DFT results

The removal of one surface atom as GeF(g) on Ge(100)-(2×1), with one H on each dimer atom, after replacing 6.3 H per nm² by F (1.28 nm² cell) was studied in RPBE//r2SCAN+rVV10 (remark: not checked against measurements; an upper bound), where its minimum removal energy over the sites sampled, any ligands coming from the surface equals 3.07 eV.